First-principles data

Task: estimate the HSE06 result for La3Cu4P4 (Immm).
Answer: density of electronic states g(E) within roughly 0.4 eV on either side of the Fermi level 0.296 states/eV per atom

Q: What does r2SCAN+rVV10 give for Tl$_{\mathrm{Al}}$ in tetragonal LaGa$_6$Al (#123) (1 in 4)?
A: The density of electronic states g(E) within roughly 0.4 eV on either side of the Fermi level is 0.320 states/eV per atom.